Within PBEsol+DMFT at 600 K with a fixed double counting, Fe4BN5 (I-4) (double counting: fixed, kelvin: 600) is found to have a DMFT lasting moment m averaged over the Fe sites of 0.8 μB.